Calculated properties

According to rev-vdW-DF2, the CHC(O)NC adsorbate on Ru(10-15) (remark: this method missed its lab check) has a formation energy relative to CH4(g), NH3(g), H2O(g) and H2(g) of 3.77 eV.
At the HISS level, an O vacancy holding one H in amorphous Ga-Zn oxide (Ga:Zn = 2:1) (averaged over sites, E_F = CBM, ½O2 and ½H2 references) (remark: a learned potential made the glass; not checked against measurements; some of its traps are shallow in r2SCAN, and may ionise in a larger cell) shows a ΔE_f (charge -1) of 4.39 eV.